First-principles data

According to DFT-r2SCAN, strontium indate in Pnma, no. 62 (gap: G0W0, wavelength: 589, thickness: 500) has a calculated EP at the smallest direct gap of 0.00 eV.